Computed values

r2SCAN+rVV10 run on Cu (111), bare, reaction Hf(NMe2)4 → Hf(NMe2)3* + NMe2* (Hf(NMe2)4 = tetrakis(dimethylamido)hafnium) at a full inhibitor layer of ethanol (bound by EtOH → C2H5O* + ½ H2; 4.7 per nm²), less one molecule per cell,, A = 1.48 nm² per cell (remark: an unconfirmed saddle; the inhibitors move aside, over an unknown barrier) finished: d(Hf–N) of the reacting pair at the TS = 3.21 Å, d(Hf–Cu) of the reacting pair at the TS = 3.91 Å, d(N–Cu) of the reacting pair at the TS = 2.09 Å
r2SCAN+rVV10 run on bare W(110), reaction HfCp(NMe2)3 → Hf(C5H5)(NMe2)2* + NMe2* (HfCp(NMe2)3 = (cyclopentadienyl)tris(dimethylamido)hafnium) at a full inhibitor layer of iodoethane (bound by EtI → C2H4* + I* + ½ H2; 2.7 per nm²), 1.48 nm² cell (remark: the inhibitors move aside, over an unknown barrier) finished: d(Hf–N) of the reacting pair at the TS = 2.84 Å, d(N–W) of the reacting pair at the TS = 2.31 Å
r2SCAN+rVV10 run on Ru (0001), bare, reaction HfCp(NMe2)3 → Hf(C5H5)(NMe2)2* + NMe2* (HfCp(NMe2)3 = (cyclopentadienyl)tris(dimethylamido)hafnium) at a full inhibitor layer of trimethoxy(propyl)silane (bound by Si(nPr)(OMe)3 → SiC6H15O3* + ½ H2; 1.9 per nm²), A = 1.57 nm² per cell (remark: the inhibitors move aside, over an unknown barrier) finished: d(Hf–N) of the reacting pair at the TS = 3.09 Å, d(N–Ru) of the reacting pair at the TS = 2.22 Å
r2SCAN+rVV10 run on amorphous SiO₂ with 4.1 OH/nm², reaction [C2H2N3]* + HfCp(NMe2)3 → NMe2* + [C2H2N3]Hf(C5H5)(NMe2)2 (HfCp(NMe2)3 = (cyclopentadienyl)tris(dimethylamido)hafnium) at a full inhibitor layer of 1,2,4-triazole (bound by triazole + OH* → C2H2N3* + H2O; 3.4 per nm²), A = 1.45 nm² per cell (remark: an unconfirmed saddle; one patch of a glass that a learned potential made; the slab has a lower form) finished: shorter reacting Hf-N distance at the transition state = 2.16 Å, longer forming-or-breaking Hf-N distance at the TS = 4.01 Å, shorter reacting N-Si distance at the transition state = 1.77 Å, longer forming-or-breaking N-Si distance at the TS = 2.77 Å
r2SCAN+rVV10 run on amorphous Si3N4 with 4.3 NH2 and 4.3 NH per nm², reaction N-H* + HfCl4 → N-HfCl3* + HCl at a full inhibitor layer of methanesulfonic acid (bound by MeSO3H + NH2* → CH3SO3* + NH3; 3.4 per nm²), 1.16 nm² cell (remark: one patch of a glass that a learned potential made; the slab has a lower form) finished: d(Hf–N) of the reacting pair at the TS = 2.13 Å, shorter reacting N-H distance at the transition state = 1.38 Å, longer forming-or-breaking N-H distance at the TS = 5.80 Å, d(Hf–Cl) of the reacting pair at the TS = 3.06 Å, d(H–Cl) of the reacting pair at the TS = 1.52 Å
r2SCAN+rVV10 run on bare (001) face of TiSi₂ in the C54 structure (Strukturbericht notation), reaction Hf(NMe2)4 → Hf(NMe2)3* + NMe2* (Hf(NMe2)4 = tetrakis(dimethylamido)hafnium) at a full inhibitor layer of bis(dimethylamino)dimethylsilane (bound by SiMe2(NMe2)2 → SiC4H12N* + C2H6N*; 1.3 per nm²), less one molecule per cell,, A = 1.57 nm² per cell (remark: the slab has a lower form) finished: d(Hf–N) of the reacting pair at the TS = 3.17 Å, d(Hf–Si) of the reacting pair at the TS = 2.58 Å, d(N–Si) of the reacting pair at the TS = 3.54 Å